DFT results

Within HSEsol, Sb2GaN2As [P3m1, No. 156] is found to have a compression modulus of 89 GPa.
Within GGA-PBEsol, BaZn3Ga [I4mm] is found to have a compression modulus of 53 GPa.
Within r²SCAN, AlWN3 [P21/m, No. 11] is found to have a compression modulus of 61 GPa.
Within GGA-PBEsol, Mg4ZnSe5 [R3m] is found to have a compression modulus of 50 GPa.